- gaseous CF2=CH⁻, singlet, anion of: 2,2-difluorovinyl radical: ωB97X-D3(BJ) zero-point energy 0.612 eV, lowest harmonic wavenumber 480 cm-1, highest harmonic wavenumber 3058 cm-1